Simulation summary

r2SCAN gives tetragonal NiB [I41/amd] a mean Bader basin volume (Ni) of 8.9 Å³ and a mean Bader basin volume (B) of 6.9 Å³.
r2SCAN predicts that potarite (PdHg) [P4/mmm] has a permittivity at 633 nm (ε1) of -2.4 and a permittivity at 633 nm (ε2) of 13.